Calculated properties

monoclinic HfO2, Sn–H complex (Sn_Hf–H_i) by r²SCAN → metastable transition level ε(0/1+) measured from the VBM 3.69 eV, metastable transition level ε(1-/0) measured from the VBM 2.77 eV, metastable transition level ε(2-/1-) measured from the VBM 4.22 eV, metastable transition level ε(3-/2-) measured from the VBM 3.65 eV
monoclinic O2Zr, Ga–Ta complex (Ga_Zr–Ta_Zr) by HSE06 (remark: some electrons of Ga_Zr–Ta_Zr(-3) may be the host's own) → metastable transition level ε(3-/2-) measured from the VBM 5.15 eV, metastable transition level ε(3-/2-) measured down from the CBM 0.06 eV